DFT results

1. NiGaF₅ [Immm]: GGA-PBEsol (remark: doubtful) CBM effective mass 4.09 m₀
2. cubic Hf3N4 [I-43d], +1.2% uniaxial strain along [111]: HISS CBM effective mass 0.38 m₀
3. alpha-sodium cobalt oxide, +0.5% [11̄00] uniaxial strain: GGA-PBEsol (remark: doubtful) CBM effective mass 1.07 m₀
4. YGeTaO₆ [P312]: DFT-LDA CBM effective mass 0.61 m₀
5. CaF2 [Fm-3m], -0.5% uniaxial strain along [111]: HSE CBM effective mass 0.55 m₀
6. YSc₂GaN₄ [Pmmm]: r²SCAN (remark: doubtful) CBM effective mass 0.29 m₀
7. Rb2MgCdF6 [Fm-3m], +2% biaxial strain in the (001) plane: PBEsol+D3 CBM effective mass 0.50 m₀
8. K₃Rb₃H₄Cl₂ [C2]: HSE CBM effective mass 0.62 m₀
9. Pb₅ZnSe₆ [C2/m]: r²SCAN CBM effective mass 0.24 m₀
10. AgAlSe2 [P3m1]: r²SCAN CBM effective mass 0.13 m₀
11. CH₂ClI [Pna2₁], +1% (001) biaxial strain: DFT-LDA (remark: doubtful) CBM effective mass 1.69 m₀
12. C₃IN [P2₁/m], in the C₃BrN lattice: vdW-DF-C09 CBM effective mass 0.51 m₀